Computed values

[DFT (r2SCAN)] TaTcO₄ in I4₁md: max. atomic moment = 1.05 μB, volume magnetization μ_0M = 0.00 T